Simulation summary

- aqueous cleavage of the Si-Si bond of SiH(OH)-SiH2 in the ring SiH(OH)(SiH2)5 (a cluster model of amorphous silicon) by HF, explicit solvation by 3 further H2O, 1 mol dm⁻³ etchant, by an associative mechanism: PBE0-D3(BJ)/SMD//B3LYP-D4 (remark: this method missed its lab check) Gibbs energy of the product complex relative to the separated reactants (25 °C) -64.2 kJ/mol
- aqueous-phase scission of the zirconium–oxygen bond in Zr(OH)3-OZr(OH)3 (a molecular model for ZrO2) by HF, 2 additional explicit waters, etchant concentration 1 mol/L, via initial coordination of the entering group to the metal: ωB97M-V/SMD//B3LYP-D4 (remark: this method missed its lab check; includes the metal's uptake of water; the metal may hold too few waters; forms with a further bridge, which can be much lower, were left out) Gibbs energy of the product complex relative to the separated reactants (25 °C) -54.7 kJ/mol